| Compound | Space group | Method | Remark | Energy of mixing from Cs2In2As2O and Rb2In2As2O in the C2/m structure [meV/atom] |
|---|---|---|---|---|
| In2RbCsAs2O | Cm, No. 8 | HSE06 | doubtful: it includes the strain energy of another functional's geometry | 1.991 |